Computed values

DFT (LDA) predicts that BiSn₂SbS₅ (R3m, No. 160) has a formation energy per atom of -0.48 eV atom⁻¹.
DFT-HSE06 predicts that Ca₂SrBaO₂Te₂ (P3m1, No. 156) has a formation energy per atom of -2.15 eV atom⁻¹.
SevenNet-l3i5 (machine-learned potential) gives Sr2LiO2Br (R-3m) a formation energy per atom of -2.32 eV atom⁻¹.
DFT-HSE06 gives SnHg₂GeAsP₃ (P1, No. 1) a formation energy per atom of -0.02 eV atom⁻¹.